Crystal  Space group  Functional  Remark  net magnetic moment μ [μ_B/atom]
Fe2Pt2Al  I4/mmm, tetragonal  r²SCAN  -  0.00
Fr2Rb2OBr2  I4/mmm, tetragonal  r²SCAN  -  0.00
Ba3In2Sn2  P4_2/mnm, tetragonal  r²SCAN  -  0.00
tolbachite (cupric chloride)  -  r²SCAN  -  0.00
Ba3Fe(CN)3  P6_3/m, hexagonal  r²SCAN  -  0.00
NaLaS2 (sodium lanthanum sulfide)  R3m, rhombohedral  r²SCAN+rVV10  -  0.00
Gd2ReRu3  P63/mmc  r²SCAN  -  2.31
SrNiIn2  Cmcm, orthorhombic  r²SCAN  -  0.00
BaSrPdF6  Aea2, orthorhombic  r²SCAN  -  0.00
K2Cd(N3)4  P-4  r²SCAN  -  0.00
SrNd2Se4  I-42d, tetragonal  r²SCAN+rVV10  4f moments left out  0.00
BPS4  I222  r²SCAN  -  0.00